Computed values

## L12 VPt3
DFT (PBEsol) results
DOS within ~0.2 eV of EF: 1.147 states/eV per atom
near-EF spin polarization: 73.12 %
maximum local spin moment: 1.365 μ_B
experiment: VPt3 (phase not stated): ordered moment = 1 μB (for V, 1.7 K, atomically ordered)

## IrCoGeSi in P2_1, uniaxial strain ε = +0.75% along [100]
DFT (PBE) results
remark: doubtful
DOS within ~0.2 eV of EF: 0.265 states/eV per atom